Computed values

## InGaZnO₄ (amorphous, quench rate = 3 K/ps), O atom (neighbours Ga at 1.87 Å (which has 4 O), Zn at 1.98 Å (4 O), In at 2.14 Å (5 O), Ga at 2.20 Å (5 O); 2.88 Å from the defect) at an O vacancy holding one H (charge 0; as H on metal; the missing O was bonded to 3 In; nearest metals In at 2.1 Å, In at 2.1 Å, In at 2.2 Å, Zn at 2.9 Å and Ga at 3.5 Å)
DFT-r2SCAN results
remark: not checked against measurements; a learned potential made the glass; it may ionize in a larger cell; this form is never the stable one in HSE06
isotropic ¹⁷O hyperfine constant a_iso: -40.4 MHz
oxygen-17 principal hyperfine parameter A of smallest magnitude: -34.8 MHz
intermediate-magnitude ¹⁷O A-tensor principal component: -34.9 MHz
largest-magnitude principal component of the oxygen-17 hyperfine interaction: -51.5 MHz

## amorphous Ga-Zn oxide (Ga:Zn = 1:2), O atom (neighbours Ga at 1.86 Å (which has 3 O), Zn at 1.94 Å (4 O), Zn at 1.95 Å (4 O); 3.47 Å from the defect) at an O vacancy holding one H (charge 0; as H on metal; the missing O was bonded to 1 Ga and 2 Zn; nearest metals Zn at 1.4 Å, Zn at 2.0 Å, Ga at 2.6 Å, Ga at 3.2 Å and Zn at 3.5 Å)
DFT-r2SCAN results
remark: not checked against measurements; a learned potential made the glass; this form is never the stable one in HSE06
isotropic ¹⁷O hyperfine constant a_iso: -48.2 MHz
oxygen-17 principal hyperfine parameter A of smallest magnitude: -32.0 MHz
intermediate-magnitude ¹⁷O A-tensor principal component: -32.7 MHz
largest-magnitude principal component of the oxygen-17 hyperfine interaction: -79.8 MHz

## non-crystalline Ga-Zn oxide of metal composition Ga:Zn = 1:5, O atom (neighbours Zn at 1.94 Å (which has 4 O), Zn at 1.97 Å (3 O), Zn at 2.04 Å (4 O), Zn at 2.06 Å (4 O); 3.19 Å from the defect) at an O vacancy holding one H (charge 0; as H on metal; the missing O was bonded to 4 Zn; nearest metals Zn at 1.9 Å, Zn at 1.9 Å, Zn at 1.9 Å, Zn at 2.7 Å and Zn at 2.9 Å)
HSE06 on r2SCAN geometries results
remark: not checked against measurements; a learned potential made the glass; it may ionize in a larger cell; this form is never the stable one in HSE06
isotropic ¹⁷O hyperfine constant a_iso: -42.2 MHz
oxygen-17 principal hyperfine parameter A of smallest magnitude: -34.5 MHz
intermediate-magnitude ¹⁷O A-tensor principal component: -34.7 MHz
largest-magnitude principal component of the oxygen-17 hyperfine interaction: -57.6 MHz

## non-crystalline In-Ga oxide of metal composition In:Ga = 3:1, O atom (neighbours In at 2.06 Å (which has 6 O), In at 2.07 Å (6 O), In at 2.14 Å (4 O); 3.14 Å from the defect) at an O vacancy holding one H (charge 0; as H on metal; the missing O was bonded to 2 In and 1 Ga; nearest metals In at 2.0 Å, In at 2.1 Å, In at 3.4 Å, In at 3.5 Å and In at 3.7 Å)
HSE06 on r2SCAN geometries results
remark: not checked against measurements; a learned potential made the glass; this form is never the stable one in HSE06
isotropic ¹⁷O hyperfine constant a_iso: -59.5 MHz
oxygen-17 principal hyperfine parameter A of smallest magnitude: -44.3 MHz
intermediate-magnitude ¹⁷O A-tensor principal component: -44.3 MHz
largest-magnitude principal component of the oxygen-17 hyperfine interaction: -89.9 MHz

## non-crystalline Ga-Zn oxide of metal composition Ga:Zn = 5:1, O atom (neighbours Ga at 1.81 Å (which has 4 O), Ga at 1.84 Å (4 O), Ga at 2.12 Å (5 O); H at 2.09 Å; 2.09 Å from the defect) at interstitial H (charge 0; as H on metal; nearest metals Ga at 2.0 Å, Ga at 2.1 Å, Ga at 2.3 Å, Ga at 2.5 Å and Ga at 3.0 Å)
HSE06 on r2SCAN geometries results
remark: a learned potential made the glass; this form is never the stable one in HSE06
isotropic ¹⁷O hyperfine constant a_iso: -46.0 MHz
oxygen-17 principal hyperfine parameter A of smallest magnitude: -21.0 MHz
intermediate-magnitude ¹⁷O A-tensor principal component: -21.0 MHz
largest-magnitude principal component of the oxygen-17 hyperfine interaction: -95.0 MHz

## amorphous In-Ga-Zn oxide (In:Ga:Zn = 1:1:4), O atom (neighbours Ga at 1.86 Å (which has 4 O), Zn at 2.06 Å (5 O), Zn at 2.07 Å (4 O), Zn at 2.08 Å (4 O); 2.87 Å from the defect) at an O vacancy (charge +1; the missing O was bonded to 3 Zn; nearest metals Zn at 1.9 Å, Zn at 1.9 Å, Zn at 2.5 Å, Zn at 3.0 Å and Zn at 3.0 Å)
LAK on r2SCAN geometries results
remark: not checked against measurements; a learned potential made the glass; it may ionize in a larger cell; this form is never the stable one in HSE06
isotropic ¹⁷O hyperfine constant a_iso: -47.3 MHz
oxygen-17 principal hyperfine parameter A of smallest magnitude: -40.3 MHz
intermediate-magnitude ¹⁷O A-tensor principal component: -40.6 MHz
largest-magnitude principal component of the oxygen-17 hyperfine interaction: -61.1 MHz

## amorphous In-Ga-Zn-O (In:Ga:Zn = 1:2:1), O atom (neighbours Ga at 1.87 Å (which has 3 O), Zn at 1.96 Å (4 O), Zn at 2.08 Å (4 O), In at 2.18 Å (6 O); 2.85 Å from the defect) at an O vacancy (charge +1; the missing O was bonded to 3 Ga; nearest metals Ga at 1.8 Å, Ga at 1.9 Å, Ga at 2.1 Å, Zn at 2.7 Å and Ga at 3.6 Å)
HSE06 on r2SCAN geometries results
remark: not checked against measurements; a learned potential made the glass; this form is never the stable one in HSE06
isotropic ¹⁷O hyperfine constant a_iso: -59.8 MHz
oxygen-17 principal hyperfine parameter A of smallest magnitude: -48.3 MHz
intermediate-magnitude ¹⁷O A-tensor principal component: -48.7 MHz
largest-magnitude principal component of the oxygen-17 hyperfine interaction: -82.4 MHz

## amorphous In-Ga-Zn oxide (In:Ga:Zn = 2:3:1), O atom (neighbours Ga at 1.96 Å (which has 3 O), Zn at 1.97 Å (4 O), Ga at 2.03 Å (5 O), In at 2.19 Å (5 O); 2.45 Å from the defect) at an O vacancy (charge +1; the missing O was bonded to 1 In and 2 Ga; nearest metals Ga at 1.8 Å, In at 2.3 Å, Ga at 2.6 Å, Ga at 3.4 Å and Ga at 3.8 Å)
LAK on r2SCAN geometries results
remark: not checked against measurements; a learned potential made the glass; this form is never the stable one in HSE06
isotropic ¹⁷O hyperfine constant a_iso: -153 MHz
oxygen-17 principal hyperfine parameter A of smallest magnitude: -140 MHz
intermediate-magnitude ¹⁷O A-tensor principal component: -140 MHz
largest-magnitude principal component of the oxygen-17 hyperfine interaction: -179 MHz

## amorphous Ga₂O₃, O atom (neighbours Ga at 1.80 Å (which has 4 O), Ga at 1.85 Å (4 O); 2.67 Å from the defect) at an O vacancy (charge +1; the missing O was bonded to 3 Ga; nearest metals Ga at 1.5 Å, Ga at 1.8 Å, Ga at 2.3 Å, Ga at 3.2 Å and Ga at 3.3 Å)
DFT-r2SCAN results
remark: not checked against measurements; a learned potential made the glass; this form is never the stable one in HSE06
isotropic ¹⁷O hyperfine constant a_iso: -38.6 MHz
oxygen-17 principal hyperfine parameter A of smallest magnitude: -16.2 MHz
intermediate-magnitude ¹⁷O A-tensor principal component: -16.6 MHz
largest-magnitude principal component of the oxygen-17 hyperfine interaction: -82.9 MHz

## non-crystalline In-Ga oxide of metal composition In:Ga = 1:1, O atom (neighbours In at 2.16 Å (which has 5 O), In at 2.17 Å (4 O), In at 2.31 Å (6 O), In at 2.48 Å (6 O); 2.54 Å from the defect) at an O vacancy (charge +1; the missing O was bonded to 3 In; nearest metals In at 2.0 Å, In at 2.0 Å, In at 2.4 Å, Ga at 3.2 Å and In at 3.5 Å)
HSE06 on r2SCAN geometries results
remark: not checked against measurements; a learned potential made the glass; this form is never the stable one in HSE06
isotropic ¹⁷O hyperfine constant a_iso: -77.3 MHz
oxygen-17 principal hyperfine parameter A of smallest magnitude: -66.7 MHz
intermediate-magnitude ¹⁷O A-tensor principal component: -67.8 MHz
largest-magnitude principal component of the oxygen-17 hyperfine interaction: -97.3 MHz

## amorphous In-Ga-Zn-O (In:Ga:Zn = 3:1:1), O atom (neighbours Ga at 1.96 Å (which has 3 O), In at 2.15 Å (4 O), In at 2.23 Å (5 O), In at 2.35 Å (6 O); 2.56 Å from the defect) at an O vacancy holding one H (charge 0; as H on metal; the missing O was bonded to 3 In and 1 Ga; nearest metals Ga at 1.6 Å, In at 2.3 Å, In at 2.5 Å, In at 3.6 Å and Ga at 3.8 Å)
DFT-r2SCAN results
remark: not checked against measurements; a learned potential made the glass; it may ionize in a larger cell; this form is never the stable one in HSE06
isotropic ¹⁷O hyperfine constant a_iso: -122 MHz
oxygen-17 principal hyperfine parameter A of smallest magnitude: -111 MHz
intermediate-magnitude ¹⁷O A-tensor principal component: -111 MHz
largest-magnitude principal component of the oxygen-17 hyperfine interaction: -145 MHz

## amorphous In-Zn oxide (In:Zn = 1:2), O atom (neighbours Zn at 1.90 Å (which has 4 O), Zn at 2.06 Å (4 O), In at 2.23 Å (6 O), Zn at 2.26 Å (4 O); H at 2.28 Å; 2.28 Å from the defect) with the most spin in its sphere at interstitial H (charge 0; as H on metal; nearest metals Zn at 1.7 Å, Zn at 1.8 Å, In at 2.8 Å, Zn at 2.9 Å and Zn at 3.3 Å)
LAK on r2SCAN geometries results
remark: a learned potential made the glass; the structure isn't a minimum in HSE06; this form is never the stable one in HSE06
isotropic ¹⁷O hyperfine constant a_iso: -60.0 MHz
oxygen-17 principal hyperfine parameter A of smallest magnitude: -20.0 MHz
intermediate-magnitude ¹⁷O A-tensor principal component: -21.0 MHz
largest-magnitude principal component of the oxygen-17 hyperfine interaction: -139 MHz

## non-crystalline Ga-Zn oxide of metal composition Ga:Zn = 2:1, O atom (neighbours Ga at 1.89 Å (which has 4 O), Ga at 1.91 Å (4 O), Ga at 1.96 Å (4 O); 1.65 Å from the defect) at an O vacancy (charge +1; the missing O was bonded to 3 Ga; nearest metals Ga at 1.6 Å, Ga at 1.8 Å, Ga at 1.9 Å, Ga at 3.3 Å and Zn at 3.5 Å)
HSE06 on r2SCAN geometries results
remark: not checked against measurements; a learned potential made the glass; it may ionize in a larger cell; this form is never the stable one in HSE06
isotropic ¹⁷O hyperfine constant a_iso: -156 MHz
oxygen-17 principal hyperfine parameter A of smallest magnitude: -146 MHz
intermediate-magnitude ¹⁷O A-tensor principal component: -147 MHz
largest-magnitude principal component of the oxygen-17 hyperfine interaction: -176 MHz

## amorphous In-Ga-Zn-O (In:Ga:Zn = 1:3:2), O atom (neighbours Ga at 1.93 Å (which has 5 O), Ga at 1.93 Å (5 O), In at 2.09 Å (5 O); 3.69 Å from the defect) at an O vacancy (charge +1; the missing O was bonded to 1 In, 1 Ga and 1 Zn; nearest metals In at 2.3 Å, Zn at 2.3 Å, Ga at 2.6 Å, Zn at 3.2 Å and Ga at 3.6 Å)
DFT-r2SCAN results
remark: not checked against measurements; a learned potential made the glass; it may ionize in a larger cell; this form is never the stable one in HSE06
isotropic ¹⁷O hyperfine constant a_iso: -50.0 MHz
oxygen-17 principal hyperfine parameter A of smallest magnitude: -37.9 MHz
intermediate-magnitude ¹⁷O A-tensor principal component: -38.1 MHz
largest-magnitude principal component of the oxygen-17 hyperfine interaction: -74.0 MHz

## amorphous In-Ga-Zn oxide (In:Ga:Zn = 5:1:6), O atom (neighbours In at 2.05 Å (which has 3 O), In at 2.10 Å (6 O), In at 2.19 Å (6 O); 3.58 Å from the defect) at an O vacancy holding one H (charge 0; as H on metal; the missing O was bonded to 2 In and 2 Zn; nearest metals In at 2.0 Å, Zn at 2.0 Å, In at 2.2 Å, Zn at 2.7 Å and Ga at 3.6 Å)
LAK on r2SCAN geometries results
remark: not checked against measurements; a learned potential made the glass; this form is never the stable one in HSE06
isotropic ¹⁷O hyperfine constant a_iso: -38.9 MHz
oxygen-17 principal hyperfine parameter A of smallest magnitude: -26.3 MHz
intermediate-magnitude ¹⁷O A-tensor principal component: -26.6 MHz
largest-magnitude principal component of the oxygen-17 hyperfine interaction: -63.7 MHz

## amorphous In-Ga-Zn-O (In:Ga:Zn = 2:1:3), O atom (neighbours Zn at 1.95 Å (which has 4 O), Zn at 2.01 Å (4 O), Zn at 2.08 Å (4 O), Ga at 2.10 Å (4 O); 2.51 Å from the defect) at an O vacancy (charge +1; the missing O was bonded to 2 In, 1 Ga and 1 Zn; nearest metals Ga at 1.8 Å, In at 2.3 Å, In at 2.4 Å, Zn at 2.5 Å and Ga at 3.2 Å)
HSE06 on r2SCAN geometries results
remark: not checked against measurements; a learned potential made the glass; it may ionize in a larger cell; this form is never the stable one in HSE06
isotropic ¹⁷O hyperfine constant a_iso: -59.9 MHz
oxygen-17 principal hyperfine parameter A of smallest magnitude: -53.3 MHz
intermediate-magnitude ¹⁷O A-tensor principal component: -53.5 MHz
largest-magnitude principal component of the oxygen-17 hyperfine interaction: -72.8 MHz